| crystal | case | method | remark | result |
|---|---|---|---|---|
| the reactant complex of the gas-phase ligand exchange RhCl(PF3)2 + SiH2I2 → RhI(PF3)2 + SiH2ClI | singlet | ωB97X-D3(BJ) | - | Rh-Cl distance (bond that the reaction breaks) 2.34 Å; Rh-Cl Mayer bond order (bond that the reaction breaks) 0.65; Si-I distance (bond that the reaction breaks) 2.47 Å; Si-I Mayer bond order (bond that the reaction breaks) 0.97; Rh-I distance (bond that the reaction forms) 2.65 Å; Rh-I Mayer bond order (bond that the reaction forms) 0.56 |
| clean Cu2O(111) slab | N atom (in H8NSi3; bonded to 3 Si) of reacted trisilylamine (split into H8NSi3 (on Cu and O) and H (on Cu)), coverage 0.81 per nm² | PBEsol ΔSCF on r2SCAN+rVV10 geometries | its lab check passed, but had no case like this; another termination may be more stable; the surface is metastable, as it has a lower form; other products may be lower | core-level N 1s binding energy (from the vacuum level of the adsorbate-free surface, calibrated to one measured line) 403.33 eV |
| half-monolayer (2×1) phase of O in triply coordinated sites on Mo(110) | Hf atom (bonded to 4 N, and to 2 O of the surface) of intact adsorbed Hf(NEtMe)4, coverage 0.55 per nm² | RPBE ΔSCF on r2SCAN+rVV10 geometries | not checked against measurements; at best metastable, as a reacted form is lower; less sure for a transition metal in a compound | core-level Hf 4f7/2 binding-energy shift (relative to Hf bonded to 4 N in gaseous Hf(NEtMe)4, after adding the adsorbate-free surface's work function) 0.48 eV |
| amorphous indium zinc oxide with an atomic In:Zn ratio of 5:1 | O atom (bonded to 3 In; 3.70 Å from the defect) at interstitial H (charge +1; as a hydroxyl; nearest metals Zn at 2.4 Å, In at 2.7 Å, In at 2.8 Å, In at 3.0 Å and In at 3.5 Å) | HSE06 on r2SCAN geometries | such values missed their lab check; a learned potential made the glass | quadrupole coupling C_Q of ¹⁷O 4.80 MHz |
| surface reaction RuO(CH2CHCHCH2)_ads → Ru(CH2CHCHCH2)_ads + O_ads on Ru(10-15) with 8.9 × 10¹⁴ cm⁻² of preadsorbed O | 1.35 nm² cell | rev-vdW-DF2 | the layer rearranges into a higher form than its reference, and a lower one may exist; the search may have missed a lower arrangement of the layer | Ru-O distance in the transition state (breaking bond) 2.31 Å; magnitude of the transition state's imaginary frequency (rigid slab) 158 cm-1; net Bader charge on the adsorbate in the transition state -0.49 e; zero-point correction to the forward barrier -0.04 eV |
| the second transition state in the aqueous cleavage of the Si-N bond of Si(OH)F2-NHSiH3 (a cluster model of silicon nitride) by F⁻ with NH4⁺ | 3 further explicit waters, etchant at 1 mol/L, its parts already together, associative path; at this point: 2 H transfers | B3LYP-D4/C-PCM | - | Si-N distance (bond to the leaving group) 1.804 Å; magnitude of the imaginary frequency 939 cm-1 |
| GaP | H_{i}–Zn_{Ga} pair, charge -1, spin 1/2, about Cs symmetry, nucleus: Ga with 4 P at 2.37 to 2.58 Å, with the most spin | hybrid DFT (HSE06) | this charge is never the stable one; the isotropic part lacks core polarization | principal ⁶⁹Ga hyperfine value (smallest in size) 1658 MHz; principal ⁶⁹Ga hyperfine value (middle in size) 1660 MHz; principal ⁶⁹Ga hyperfine value (largest in size) 1839 MHz |
| H_i at the Si3N4/GaN interface for both polarities of GaN | 2.7 Å into the amorphous Si3N4 from interface 1, the Ga face, (0001), of GaN against Si3N4, bonded to 1 N at charge +2, bonded to 1 Si at charge -1 | DFT (r2SCAN) | one site in one model; the defect moves or rebonds away from this site; the H stays a proton, with its electrons on the stack's own atoms; the same calculation in HSE06 missed its lab check | effective correlation energy U (charge +1) 3.24 eV |
| hafnium interstitial in amorphous Ti47N33O20 | relaxed from the largest voids, mean over sites | DFT (r2SCAN) | a learned potential made the glass | Bader charge of Hf (at the easiest hop's saddle) 2.23 e; Bader volume of Hf (at the easiest hop's saddle) 11.9 Å³; magnetic moment of Hf (at the easiest hop's saddle) 0 μB; distance from Hf to its nearest atom (at the easiest hop's saddle) 2.01 Å |
| aqueous conversion of [Fe(H3SiO4)2(H2O)4] (octahedral, quintet, ligand bound by 2 O, protonated at O ×6) to [Fe(H3SiO4)2(H2O)2] (tetrahedral, quintet, ligand bound by 2 O, protonated at O ×6) | balanced by liquid water; ligand, in any protonation state: silicate | ωB97M-V/SMD//B3LYP-D4 with no outer waters | not checked against measurements | standard Gibbs energy change at 25 °C -3.7 kJ/mol |
| gaseous SiFCl2 | name: dichlorofluorosilyl radical | G0W0@ωB97X-D3(BJ)//ωB97X-D3(BJ) | not checked against measurements | binding energy of occupied level 1 (counted from the highest, with levels of like energy grouped) 9.8 eV; binding energy of occupied level 2 (counted from the highest, with levels of like energy grouped) 12.4 eV; binding energy of occupied level 3 (counted from the highest, with levels of like energy grouped) 12.7 eV; binding energy of occupied level 4 (counted from the highest, with levels of like energy grouped) 13.2 eV; binding energy of occupied level 5 (counted from the highest, with levels of like energy grouped) 13.4 eV; binding energy of occupied level 6 (counted from the highest, with levels of like energy grouped) 13.7 eV |
| chlorine-terminated m-HfO2(-111) with a Cl surface density of 9.2 nm⁻² | reaction Hf* + 4 Cl* + 4 CH3SH(g) → Hf vacancy + Hf(SCH3)4(g) + 4 HCl(g) at a top Hf atom (originally bonded to 4 O and 3 Cl), 1.31 nm² cell | RPBE//r2SCAN+rVV10 | r2SCAN+rVV10 missed its lab check on which materials etch; includes the strain of a crowded layer; may include a rearrangement of the surface | overall reaction energy per atom removed 0.64 eV |
| a shorted capacitor of polar (Pca21) HfO2 (001) between N-ended WN(0001) electrodes | 8 cation planes thick, NiAs-type WN strained to fit the film, abrupt single-domain model, polarization counted from cubic fluorite | PBEsol on r2SCAN+rVV10 geometries | not checked against measurements; the electrode is strained by up to 6.7%; an electrode reconstructed | out-of-plane electric field in the film (negative if it opposes the polarization) 17.6 MV/cm |
| InP | N_{P}–Be_{In} pair, charge +2, Cs symmetry, local vibrational mode: the highest of 9 found about its light atoms, shared by the defect's Be and N | HSE06 at r2SCAN's lattice | - | harmonic wavenumber (64-site cell, one k-point) 1127 cm-1 |
| the gas-phase dissociative electron attachment e⁻ + Se(NH2)(NHtBu) → Se(NHtBu)⁻ + NH2 | - | CCSD(T)//ωB97X-D3(BJ) | not checked against measurements | thermochemical threshold energy at 0 K 0.78 eV |
| OH-terminated amorphous SiO2 (4.1 OH nm⁻²) | band of the N-C stretch of CH3 bonded to N (mixed with the N-C stretch of CH2 bonded to C and N; the highest in wavenumber of 3 such; one mode per cell) at the reacting site after the step O-H* + Hf(NEtMe)4 → O-Hf(NEtMe)3* + HNEtMe, 1.5 nm² cell | r2SCAN+rVV10 | not checked against measurements; one small patch, and a learned potential made the glass; the product may have lower forms | infrared intensity (per cell, field normal to the surface) 24 km/mol |